First-principles data

MgZnO<sub>2</sub> (Pmc21) with 6.25% of the Zn sites occupied by Mo (1.3×10²¹ cm⁻³) (ordered alloy, periodic array of neutral dopants, at the undoped r2SCAN lattice, site symmetry 1, no spin-orbit coupling) was studied in HSE06 on r2SCAN geometries (remark: not checked against measurements; another form is close in energy, and other methods may prefer it), where its centroid of the majority-spin Mo d resonance in the conduction band, measured from the valence band maximum equals 5.67 eV, its E<sub>d</sub>,min − E<sub>V</sub> for the majority-spin Mo d level in the conduction band equals 5.65 eV, its maximum energy of the majority-spin Mo d-like conduction-band resonance above E<sub>VBM</sub> equals 5.70 eV, its occupancy of the Mo d level in the conduction band, majority spin equals 0.0 % and its localisation on the Mo atom of the majority-spin Mo d band in the conduction band equals 62 %. Within TASK on r2SCAN geometries, Zn2SnO4 (P4122) with Mo on 6.25% of the Zn sites (1.5×10²¹ cm⁻³) (periodic array of neutral dopants, site beside 6 O, at the undoped r2SCAN lattice, no spin-orbit coupling) (remark: not checked against measurements) is found to have a centroid of the majority-spin Mo d resonance in the conduction band, measured from the valence band maximum of 6.00 eV, an E<sub>d</sub>,min − E<sub>V</sub> for the majority-spin Mo d level in the conduction band of 5.67 eV, a maximum energy of the majority-spin Mo d-like conduction-band resonance above E<sub>VBM</sub> of 6.51 eV, an occupancy of the Mo d level in the conduction band, majority spin of 0.0 % and a localisation on the Mo atom of the majority-spin Mo d band in the conduction band of 40 %.